Relaxed structures from a DFT study of a neutral N atom on Si's site in H-covered Si(001)-2×1, strained by +3.0% in its plane

They can include metastable forms and reference structures, such as a clean host or a free molecule. Learned potentials proposed many of the starting structures, and made any amorphous part.

A slab (H48NSi223, net moment 1 μB), relaxed in r2SCAN+rVV10 with the first 64 atoms held:
272
Lattice="15.836 0 0 0 15.836 0 0 0 32.5" pbc="T T F"
H 1.154 1.98 6
H 2.805 1.98 6
H 5.113 1.98 6
H 6.764 1.98 6
H 9.072 1.98 6
H 10.723 1.98 6
H 13.031 1.98 6
H 14.682 1.98 6
H 1.154 5.939 6
H 2.805 5.939 6
H 5.113 5.939 6
H 6.764 5.939 6
H 9.072 5.939 6
H 10.723 5.939 6
H 13.031 5.939 6
H 14.682 5.939 6
H 1.154 9.898 6
H 2.805 9.898 6
H 5.113 9.898 6
H 6.764 9.898 6
H 9.072 9.898 6
H 10.723 9.898 6
H 13.031 9.898 6
H 14.682 9.898 6
H 1.154 13.857 6
H 2.805 13.857 6
H 5.113 13.857 6
H 6.764 13.857 6
H 9.072 13.857 6
H 10.723 13.857 6
H 13.031 13.857 6
H 14.682 13.857 6
Si 0 1.98 6.942
Si 3.959 1.98 6.942
Si 7.918 1.98 6.942
Si 11.877 1.98 6.942
Si 0 5.939 6.942
Si 3.959 5.939 6.942
Si 7.918 5.939 6.942
Si 11.877 5.939 6.942
Si 0 9.898 6.942
Si 3.959 9.898 6.942
Si 7.918 9.898 6.942
Si 11.877 9.898 6.942
Si 0 13.857 6.942
Si 3.959 13.857 6.942
Si 7.918 13.857 6.942
Si 11.877 13.857 6.942
Si 0 0 8.273
Si 3.959 0 8.273
Si 7.918 0 8.273
Si 11.877 0 8.273
Si 0 3.959 8.273
Si 3.959 3.959 8.273
Si 7.918 3.959 8.273
Si 11.877 3.959 8.273
Si 0 7.918 8.273
Si 3.959 7.918 8.273
Si 7.918 7.918 8.273
Si 11.877 7.918 8.273
Si 0 11.877 8.273
Si 3.959 11.877 8.273
Si 7.918 11.877 8.273
Si 11.877 11.877 8.273
Si 1.977 0.002 9.596
Si 5.939 0.002 9.604
Si 9.9 0.002 9.596
Si 13.857 0.006 9.613
Si 1.979 3.96 9.595
Si 5.939 3.959 9.602
Si 9.898 3.96 9.595
Si 13.856 3.961 9.605
Si 1.979 7.916 9.596
Si 5.939 7.916 9.603
Si 9.898 7.916 9.596
Si 13.857 7.915 9.606
Si 1.979 11.875 9.596
Si 5.939 11.876 9.603
Si 9.898 11.875 9.596
Si 13.857 11.874 9.607
Si 1.977 1.982 10.921
Si 5.939 1.983 10.935
Si 9.9 1.982 10.921
Si 13.857 1.994 10.949
Si 1.979 5.937 10.921
Si 5.938 5.937 10.933
Si 9.898 5.937 10.922
Si 13.856 5.936 10.94
Si 1.978 9.894 10.92
Si 5.939 9.895 10.932
Si 9.899 9.894 10.92
Si 13.857 9.892 10.94
Si 1.975 13.856 10.918
Si 5.938 13.857 10.93
Si 9.902 13.856 10.918
Si 13.856 13.855 10.937
Si 3.947 13.86 12.245
Si 7.93 13.859 12.245
Si 0.015 1.994 12.27
Si 3.948 1.984 12.253
Si 7.929 1.983 12.253
Si 11.863 1.994 12.27
Si 0.01 5.936 12.26
Si 3.951 5.937 12.253
Si 7.926 5.936 12.253
Si 11.867 5.936 12.261
Si 0.01 9.888 12.261
Si 3.95 9.894 12.251
Si 7.927 9.894 12.251
Si 11.867 9.889 12.261
Si 0.007 13.852 12.259
Si 11.87 13.853 12.259
Si 0.009 0.003 13.578
Si 3.945 0.002 13.573
Si 7.932 0.002 13.573
Si 11.868 0.003 13.579
Si 0.027 3.975 13.614
Si 3.948 3.961 13.586
Si 7.929 3.96 13.586
Si 11.85 3.975 13.614
Si 0.015 7.907 13.593
Si 3.95 7.914 13.58
Si 7.927 7.914 13.58
Si 11.862 7.908 13.593
Si 0.011 11.867 13.588
Si 3.943 11.88 13.567
Si 7.934 11.879 13.567
Si 11.866 11.867 13.587
Si 1.977 0.006 14.924
Si 5.939 0.004 14.868
Si 9.9 0.006 14.924
Si 5.938 3.953 14.879
Si 13.856 3.957 14.898
Si 1.99 7.909 14.944
Si 5.938 7.916 14.881
Si 9.887 7.909 14.944
Si 13.856 7.902 14.891
Si 1.985 11.87 14.933
Si 5.938 11.892 14.851
Si 9.892 11.87 14.933
Si 13.857 11.857 14.893
Si 13.857 15.831 14.883
Si 2.008 3.986 14.978
Si 9.869 3.985 14.978
Si 5.938 1.975 16.193
Si 13.857 1.97 16.206
Si 5.939 5.927 16.195
Si 13.857 5.93 16.219
Si 5.938 9.92 16.159
Si 13.856 9.87 16.215
Si 13.857 13.846 16.193
Si 5.939 13.863 16.178
Si 1.983 1.978 16.276
Si 9.894 1.979 16.276
Si 2.036 5.975 16.348
Si 9.841 5.975 16.348
Si 1.986 9.883 16.273
Si 9.89 9.883 16.273
Si 1.973 13.859 16.253
Si 9.904 13.859 16.253
Si 4.021 9.911 17.541
Si 7.855 9.912 17.541
Si 3.99 13.876 17.529
Si 7.887 13.876 17.529
Si 4.002 1.984 17.559
Si 7.875 1.984 17.559
Si 11.914 1.961 17.568
Si 15.799 1.961 17.568
Si 11.9 5.921 17.574
Si 15.813 5.922 17.574
Si 11.902 9.868 17.567
Si 15.811 9.868 17.567
Si 11.916 13.84 17.552
Si 15.797 13.84 17.552
Si 4.1 6.002 17.668
Si 7.777 6.002 17.668
Si 4.006 11.898 18.835
Si 7.87 11.898 18.835
Si 4.01 -0.001 18.876
Si 7.867 -0.001 18.876
Si 11.921 3.936 18.899
Si 15.792 3.936 18.898
Si 4.031 3.95 18.907
Si 7.846 3.951 18.907
Si 0.02 7.887 18.897
Si 11.857 7.887 18.897
Si 11.929 11.856 18.876
Si 15.785 11.856 18.876
Si 11.93 15.809 18.889
Si 15.783 15.81 18.889
Si 4.346 8.048 18.988
Si 7.531 8.048 18.988
N 5.939 8.406 19.893
Si 1.993 3.923 20.107
Si 9.884 3.923 20.107
Si 2.139 7.879 20.08
Si 9.738 7.88 20.08
Si 1.986 11.847 20.069
Si 9.891 11.848 20.068
Si 1.982 15.806 20.093
Si 9.895 15.806 20.093
Si 5.938 11.846 20.238
Si 13.856 3.925 20.33
Si 13.857 7.887 20.316
Si 13.857 11.838 20.315
Si 5.938 15.781 20.304
Si 13.856 15.787 20.332
Si 5.939 3.846 20.354
Si 5.939 9.66 21.245
Si 1.967 9.849 21.327
Si 9.911 9.849 21.327
Si 1.983 1.938 21.39
Si 9.894 1.938 21.39
Si 2.017 5.9 21.383
Si 9.859 5.9 21.383
Si 1.987 13.818 21.362
Si 9.89 13.818 21.362
Si 5.938 13.798 21.644
Si 5.938 1.883 21.718
Si 13.856 1.931 21.694
Si 13.856 5.911 21.693
Si 13.857 9.858 21.69
Si 13.857 13.795 21.709
Si 5.938 5.642 21.872
Si 3.902 9.752 22.661
Si 7.975 9.751 22.66
Si 0.15 9.84 22.847
Si 11.727 9.84 22.847
Si 3.849 13.797 22.83
Si 8.028 13.797 22.83
Si 0.13 1.92 22.876
Si 3.821 1.908 22.892
Si 8.056 1.908 22.892
Si 11.746 1.92 22.876
Si 3.82 5.834 22.926
Si 8.057 5.834 22.926
Si 0.15 5.899 22.859
Si 11.727 5.899 22.859
Si 0.159 13.786 22.875
Si 11.717 13.786 22.875
Si 3.317 11.742 23.903
Si 8.56 11.741 23.903
Si 0.744 3.905 24.048
Si 11.133 3.905 24.048
Si 0.812 7.874 24.025
Si 3.233 7.877 23.988
Si 8.644 7.877 23.988
Si 11.065 7.874 24.025
Si 0.88 11.79 24.002
Si 10.997 11.79 24.002
Si 0.778 15.769 24.048
Si 3.196 15.752 24.048
Si 8.681 15.751 24.048
Si 11.099 15.769 24.048
Si 3.156 3.866 24.094
Si 8.721 3.865 24.094
H 3.839 11.692 25.302
H 8.038 11.691 25.302
H 0.216 3.929 25.445
H 11.661 3.929 25.445
H 0.34 7.893 25.442
H 11.537 7.893 25.442
H 3.749 7.984 25.385
H 8.128 7.984 25.385
H 0.466 11.783 25.438
H 11.411 11.784 25.438
H 3.644 3.861 25.506
H 8.232 3.861 25.506
H 3.695 15.745 25.455
H 8.182 15.744 25.455
H 0.285 15.771 25.458
H 11.593 15.771 25.457

A slab (H48NSi223, net moment 1 μB), relaxed in r2SCAN+rVV10 with the first 64 atoms held:
272
Lattice="15.836 0 0 0 15.836 0 0 0 32.5" pbc="T T F"
H 1.154 1.98 6
H 2.805 1.98 6
H 5.113 1.98 6
H 6.764 1.98 6
H 9.072 1.98 6
H 10.723 1.98 6
H 13.031 1.98 6
H 14.682 1.98 6
H 1.154 5.939 6
H 2.805 5.939 6
H 5.113 5.939 6
H 6.764 5.939 6
H 9.072 5.939 6
H 10.723 5.939 6
H 13.031 5.939 6
H 14.682 5.939 6
H 1.154 9.898 6
H 2.805 9.898 6
H 5.113 9.898 6
H 6.764 9.898 6
H 9.072 9.898 6
H 10.723 9.898 6
H 13.031 9.898 6
H 14.682 9.898 6
H 1.154 13.857 6
H 2.805 13.857 6
H 5.113 13.857 6
H 6.764 13.857 6
H 9.072 13.857 6
H 10.723 13.857 6
H 13.031 13.857 6
H 14.682 13.857 6
Si 0 1.98 6.942
Si 3.959 1.98 6.942
Si 7.918 1.98 6.942
Si 11.877 1.98 6.942
Si 0 5.939 6.942
Si 3.959 5.939 6.942
Si 7.918 5.939 6.942
Si 11.877 5.939 6.942
Si 0 9.898 6.942
Si 3.959 9.898 6.942
Si 7.918 9.898 6.942
Si 11.877 9.898 6.942
Si 0 13.857 6.942
Si 3.959 13.857 6.942
Si 7.918 13.857 6.942
Si 11.877 13.857 6.942
Si 0 0 8.273
Si 3.959 0 8.273
Si 7.918 0 8.273
Si 11.877 0 8.273
Si 0 3.959 8.273
Si 3.959 3.959 8.273
Si 7.918 3.959 8.273
Si 11.877 3.959 8.273
Si 0 7.918 8.273
Si 3.959 7.918 8.273
Si 7.918 7.918 8.273
Si 11.877 7.918 8.273
Si 0 11.877 8.273
Si 3.959 11.877 8.273
Si 7.918 11.877 8.273
Si 11.877 11.877 8.273
Si 1.98 0 9.609
Si 5.938 0 9.604
Si 9.898 0 9.598
Si 13.857 0 9.604
Si 1.98 3.961 9.599
Si 5.939 3.96 9.602
Si 9.898 3.959 9.595
Si 13.856 3.96 9.602
Si 1.98 7.918 9.6
Si 5.939 7.918 9.602
Si 9.898 7.918 9.595
Si 13.856 7.918 9.602
Si 1.98 11.875 9.599
Si 5.939 11.876 9.602
Si 9.897 11.877 9.595
Si 13.856 11.876 9.602
Si 1.98 1.988 10.934
Si 5.939 1.981 10.932
Si 9.898 1.982 10.921
Si 13.857 1.981 10.932
Si 1.979 5.94 10.927
Si 5.94 5.939 10.932
Si 9.898 5.939 10.919
Si 13.855 5.939 10.932
Si 1.98 9.896 10.927
Si 5.94 9.897 10.932
Si 9.898 9.897 10.919
Si 13.855 9.897 10.932
Si 1.979 13.848 10.934
Si 5.939 13.855 10.932
Si 9.897 13.854 10.921
Si 13.856 13.855 10.932
Si -0.001 1.989 12.264
Si 3.96 1.99 12.264
Si 7.924 1.982 12.253
Si 11.871 1.983 12.253
Si 0.002 5.941 12.257
Si 3.957 5.941 12.257
Si 7.926 5.939 12.252
Si 11.869 5.94 12.252
Si 0.002 9.895 12.257
Si 3.957 9.895 12.257
Si 7.926 9.896 12.252
Si 11.869 9.897 12.252
Si -0.001 13.846 12.264
Si 3.96 13.847 12.264
Si 7.924 13.853 12.253
Si 11.871 13.854 12.253
Si 0.007 0 13.577
Si 3.952 0 13.577
Si 7.928 0 13.574
Si 11.867 0 13.574
Si 3.965 3.974 13.599
Si 7.929 3.962 13.581
Si 11.866 3.963 13.581
Si 15.83 3.974 13.599
Si 0.002 7.918 13.587
Si 3.957 7.918 13.587
Si 7.931 7.918 13.579
Si 11.864 7.918 13.579
Si 3.965 11.862 13.599
Si 7.929 11.873 13.581
Si 11.866 11.874 13.581
Si 15.83 11.862 13.599
Si 1.98 0 14.922
Si 5.94 0 14.878
Si 9.898 0 14.92
Si 13.855 0 14.878
Si 1.979 3.963 14.927
Si 5.962 3.983 14.916
Si 9.897 3.957 14.926
Si 13.833 3.983 14.916
Si 1.98 7.918 14.924
Si 5.95 7.918 14.894
Si 9.898 7.918 14.93
Si 13.845 7.918 14.894
Si 1.98 11.873 14.927
Si 5.962 11.853 14.916
Si 9.898 11.879 14.925
Si 13.833 11.853 14.916
Si 5.942 1.98 16.194
Si 13.853 1.98 16.195
Si 5.942 13.856 16.195
Si 13.853 13.856 16.194
Si 1.979 1.98 16.256
Si 9.898 1.976 16.257
Si 1.98 5.941 16.259
Si 9.898 5.934 16.261
Si 5.979 5.975 16.251
Si 13.816 5.976 16.251
Si 1.979 9.895 16.259
Si 5.979 9.86 16.251
Si 9.897 9.902 16.261
Si 13.816 9.861 16.251
Si 1.98 13.856 16.256
Si 9.898 13.86 16.257
Si 3.995 1.98 17.547
Si 7.884 1.975 17.549
Si 11.911 1.975 17.549
Si 15.8 1.98 17.547
Si 3.995 13.856 17.547
Si 7.884 13.861 17.549
Si 11.911 13.861 17.549
Si 15.801 13.856 17.547
Si 3.998 5.943 17.552
Si 15.798 5.943 17.552
Si 7.95 5.979 17.629
Si 11.846 5.979 17.629
Si 3.998 9.893 17.552
Si 7.949 9.857 17.629
Si 11.846 9.858 17.628
Si 15.797 9.893 17.552
Si 4.006 0 18.87
Si 7.868 0 18.873
Si 11.927 0 18.873
Si 15.789 0 18.87
Si 4.008 3.959 18.87
Si 7.875 3.953 18.868
Si 11.92 3.953 18.868
Si 15.788 3.96 18.87
Si 4.031 7.918 18.866
Si 15.764 7.918 18.866
Si 4.008 11.876 18.87
Si 7.875 11.883 18.868
Si 11.921 11.883 18.868
Si 15.787 11.877 18.87
Si 8.133 7.918 19.055
Si 11.662 7.919 19.055
Si 1.98 0 20.087
Si 9.898 0 20.078
Si 1.98 3.96 20.087
Si 9.897 4.04 20.068
Si 1.98 7.918 20.084
N 9.898 7.919 20.063
Si 9.898 11.796 20.068
Si 1.98 11.876 20.087
Si 5.934 0 20.3
Si 13.861 0 20.3
Si 5.939 3.964 20.295
Si 13.857 3.964 20.295
Si 6.002 7.918 20.274
Si 13.793 7.918 20.274
Si 5.939 11.872 20.295
Si 13.857 11.872 20.295
Si 9.897 6.209 21.106
Si 9.898 9.626 21.105
Si 9.898 2.014 21.339
Si 9.898 13.821 21.339
Si 1.98 1.98 21.369
Si 1.979 5.942 21.368
Si 1.98 9.894 21.368
Si 1.979 13.856 21.369
Si 5.925 5.96 21.64
Si 13.87 5.96 21.64
Si 5.925 9.876 21.64
Si 13.87 9.876 21.64
Si 5.933 1.983 21.665
Si 13.862 1.983 21.664
Si 5.933 13.853 21.664
Si 13.862 13.853 21.665
Si 8.09 6.026 22.679
Si 11.704 6.026 22.678
Si 8.091 9.81 22.677
Si 11.705 9.81 22.678
Si 8.05 1.99 22.825
Si 11.745 1.99 22.825
Si 8.05 13.846 22.825
Si 11.745 13.846 22.825
Si 0.133 1.981 22.857
Si 3.827 1.981 22.858
Si 0.13 5.944 22.854
Si 3.829 5.944 22.854
Si 0.13 9.892 22.854
Si 3.829 9.892 22.854
Si 0.133 13.855 22.858
Si 3.827 13.855 22.857
Si 8.699 4.039 23.866
Si 11.096 4.039 23.866
Si 8.7 11.796 23.865
Si 11.096 11.796 23.866
Si 0.77 0 24.032
Si 3.19 0 24.032
Si 8.69 0 24.004
Si 11.105 0 24.004
Si 0.769 3.963 24.028
Si 3.19 3.963 24.028
Si 0.77 7.918 24.033
Si 3.189 7.918 24.033
Si 8.692 7.918 23.976
Si 11.104 7.918 23.976
Si 0.769 11.873 24.028
Si 3.191 11.873 24.028
H 8.192 4.182 25.265
H 11.604 4.182 25.265
H 8.191 11.652 25.264
H 11.604 11.654 25.265
H 0.276 0 25.442
H 3.683 0 25.442
H 8.196 -0.001 25.414
H 11.599 0 25.414
H 0.277 3.965 25.438
H 3.682 3.965 25.439
H 0.275 7.918 25.442
H 3.684 7.918 25.443
H 8.141 7.919 25.364
H 11.654 7.918 25.364
H 0.277 11.871 25.439
H 3.682 11.871 25.439

A slab (H48NSi223, net moment 1 μB), relaxed in r2SCAN+rVV10 with the first 64 atoms held:
272
Lattice="15.836 0 0 0 15.836 0 0 0 32.5" pbc="T T F"
H 1.154 1.98 6
H 2.805 1.98 6
H 5.113 1.98 6
H 6.764 1.98 6
H 9.072 1.98 6
H 10.723 1.98 6
H 13.031 1.98 6
H 14.682 1.98 6
H 1.154 5.939 6
H 2.805 5.939 6
H 5.113 5.939 6
H 6.764 5.939 6
H 9.072 5.939 6
H 10.723 5.939 6
H 13.031 5.939 6
H 14.682 5.939 6
H 1.154 9.898 6
H 2.805 9.898 6
H 5.113 9.898 6
H 6.764 9.898 6
H 9.072 9.898 6
H 10.723 9.898 6
H 13.031 9.898 6
H 14.682 9.898 6
H 1.154 13.857 6
H 2.805 13.857 6
H 5.113 13.857 6
H 6.764 13.857 6
H 9.072 13.857 6
H 10.723 13.857 6
H 13.031 13.857 6
H 14.682 13.857 6
Si 0 1.98 6.942
Si 3.959 1.98 6.942
Si 7.918 1.98 6.942
Si 11.877 1.98 6.942
Si 0 5.939 6.942
Si 3.959 5.939 6.942
Si 7.918 5.939 6.942
Si 11.877 5.939 6.942
Si 0 9.898 6.942
Si 3.959 9.898 6.942
Si 7.918 9.898 6.942
Si 11.877 9.898 6.942
Si 0 13.857 6.942
Si 3.959 13.857 6.942
Si 7.918 13.857 6.942
Si 11.877 13.857 6.942
Si 0 0 8.273
Si 3.959 0 8.273
Si 7.918 0 8.273
Si 11.877 0 8.273
Si 0 3.959 8.273
Si 3.959 3.959 8.273
Si 7.918 3.959 8.273
Si 11.877 3.959 8.273
Si 0 7.918 8.273
Si 3.959 7.918 8.273
Si 7.918 7.918 8.273
Si 11.877 7.918 8.273
Si 0 11.877 8.273
Si 3.959 11.877 8.273
Si 7.918 11.877 8.273
Si 11.877 11.877 8.273
Si 5.937 -0.001 9.603
Si 13.858 -0.001 9.603
Si 1.979 3.963 9.6
Si 5.938 3.961 9.603
Si 9.898 3.96 9.595
Si 13.857 3.961 9.603
Si 1.98 7.92 9.6
Si 5.938 7.92 9.602
Si 9.898 7.919 9.595
Si 13.857 7.92 9.602
Si 1.98 11.874 9.599
Si 5.938 11.876 9.602
Si 9.898 11.876 9.595
Si 13.857 11.876 9.602
Si 1.979 15.83 9.609
Si 9.898 15.834 9.597
Si 1.98 1.984 10.926
Si 5.935 1.98 10.929
Si 9.898 1.98 10.918
Si 13.86 1.98 10.929
Si 1.98 5.945 10.929
Si 5.938 5.942 10.932
Si 9.898 5.941 10.919
Si 13.857 5.942 10.932
Si 1.979 9.899 10.929
Si 5.939 9.898 10.933
Si 9.898 9.898 10.92
Si 13.856 9.898 10.933
Si 1.979 13.841 10.939
Si 5.937 13.854 10.933
Si 9.897 13.853 10.922
Si 13.858 13.854 10.933
Si 7.922 1.978 12.245
Si 11.873 1.979 12.245
Si 0.005 1.986 12.259
Si 3.954 1.987 12.259
Si 0.003 5.947 12.261
Si 3.956 5.948 12.261
Si 7.925 5.941 12.251
Si 11.87 5.942 12.251
Si 0.003 9.898 12.261
Si 3.956 9.899 12.261
Si 7.926 9.898 12.253
Si 11.869 9.898 12.253
Si 3.961 13.841 12.27
Si 15.834 13.84 12.27
Si 7.922 13.852 12.252
Si 11.873 13.853 12.252
Si 3.948 -0.001 13.575
Si 7.926 -0.001 13.571
Si 11.869 -0.001 13.571
Si 0.004 3.971 13.59
Si 3.955 3.971 13.59
Si 7.925 3.958 13.569
Si 11.87 3.958 13.569
Si 0.002 7.927 13.595
Si 3.957 7.927 13.595
Si 7.93 7.92 13.581
Si 11.865 7.921 13.581
Si 3.969 11.858 13.614
Si 7.928 11.874 13.583
Si 11.867 11.875 13.583
Si 15.826 11.858 13.614
Si 0.011 15.834 13.575
Si 1.98 0.003 14.924
Si 9.898 -0.001 14.916
Si 9.898 3.946 14.904
Si 1.98 3.973 14.934
Si 5.95 3.973 14.894
Si 13.845 3.973 14.894
Si 1.98 7.93 14.934
Si 5.953 7.925 14.901
Si 9.898 7.917 14.93
Si 13.842 7.925 14.901
Si 5.971 11.846 14.934
Si 13.824 11.846 14.934
Si 1.979 11.875 14.94
Si 9.898 11.885 14.923
Si 5.936 15.834 14.872
Si 13.859 15.834 14.872
Si 5.934 1.978 16.184
Si 9.898 1.975 16.249
Si 13.861 1.978 16.184
Si 9.898 5.915 16.236
Si 5.957 5.959 16.222
Si 13.838 5.959 16.222
Si 5.941 13.86 16.197
Si 13.854 13.86 16.197
Si 1.979 1.986 16.257
Si 1.98 5.957 16.273
Si 1.979 9.902 16.279
Si 6.003 9.856 16.288
Si 9.897 9.911 16.256
Si 13.792 9.856 16.288
Si 1.98 13.863 16.265
Si 9.898 13.863 16.259
Si 3.994 1.989 17.547
Si 7.876 1.967 17.533
Si 11.919 1.967 17.533
Si 15.801 1.989 17.547
Si 7.922 5.939 17.57
Si 11.873 5.939 17.57
Si 4.003 5.959 17.56
Si 15.792 5.959 17.56
Si 4.007 9.905 17.57
Si 15.788 9.905 17.57
Si 3.997 13.868 17.555
Si 7.882 13.863 17.551
Si 11.913 13.862 17.551
Si 15.798 13.868 17.555
Si 7.995 9.842 17.673
Si 11.8 9.842 17.673
Si 7.868 3.941 18.849
Si 11.927 3.941 18.849
Si 4.008 0.014 18.878
Si 7.866 0.008 18.877
Si 11.929 0.008 18.877
Si 15.787 0.014 18.878
Si 4.007 3.971 18.87
Si 15.788 3.971 18.87
Si 4.066 7.936 18.888
Si 15.729 7.936 18.888
Si 4.014 11.894 18.886
Si 7.884 11.898 18.893
Si 11.912 11.898 18.893
Si 15.781 11.894 18.886
Si 8.246 7.817 19.02
Si 11.549 7.817 19.02
N 9.898 7.466 19.802
Si 9.898 3.992 20.044
Si 1.98 0.015 20.093
Si 9.898 0.078 20.083
Si 1.98 3.974 20.089
Si 1.979 7.93 20.089
Si 1.98 11.893 20.095
Si 9.898 12.037 20.105
Si 5.936 0.023 20.31
Si 13.859 0.023 20.31
Si 5.94 3.98 20.29
Si 13.855 3.98 20.29
Si 6.082 7.938 20.296
Si 13.713 7.938 20.296
Si 5.947 11.906 20.317
Si 13.849 11.906 20.317
Si 9.898 6.135 21.04
Si 1.98 1.996 21.374
Si 9.897 2.047 21.359
Si 1.979 5.955 21.372
Si 1.98 9.909 21.37
Si 9.898 10.125 21.385
Si 1.98 13.874 21.378
Si 9.898 13.981 21.402
Si 5.928 5.975 21.64
Si 13.867 5.975 21.64
Si 5.933 2.01 21.67
Si 13.862 2.01 21.67
Si 5.952 9.92 21.67
Si 13.843 9.92 21.67
Si 5.94 13.89 21.691
Si 13.855 13.89 21.691
Si 8.099 6.072 22.642
Si 11.696 6.072 22.642
Si 8.045 2.049 22.839
Si 11.749 2.049 22.839
Si 8.048 9.974 22.85
Si 11.747 9.974 22.85
Si 0.133 2.001 22.863
Si 3.826 2.001 22.863
Si 0.127 5.961 22.857
Si 3.832 5.961 22.857
Si 0.127 9.909 22.851
Si 3.833 9.909 22.851
Si 0.133 13.877 22.869
Si 3.826 13.877 22.869
Si 8.049 13.932 22.883
Si 11.747 13.933 22.883
Si 8.7 4.106 23.86
Si 11.095 4.106 23.86
Si 0.77 0.022 24.042
Si 3.189 0.023 24.042
Si 0.769 3.983 24.033
Si 3.19 3.983 24.033
Si 0.769 7.937 24.032
Si 3.19 7.937 24.032
Si 8.695 7.971 23.95
Si 11.1 7.971 23.95
Si 0.768 11.888 24.03
Si 3.191 11.888 24.03
Si 8.69 11.944 24.046
Si 11.106 11.944 24.046
Si 8.687 0.089 24.051
Si 11.108 0.089 24.051
H 8.191 4.264 25.256
H 11.604 4.264 25.256
H 8.169 7.877 25.345
H 11.626 7.878 25.345
H 0.276 3.984 25.444
H 3.683 3.984 25.444
H 0.276 7.936 25.442
H 3.683 7.936 25.443
H 0.278 11.88 25.441
H 3.681 11.88 25.441
H 0.275 0.025 25.452
H 3.684 0.025 25.452
H 8.193 0.104 25.461
H 11.602 0.104 25.461
H 8.187 11.94 25.455
H 11.608 11.94 25.455
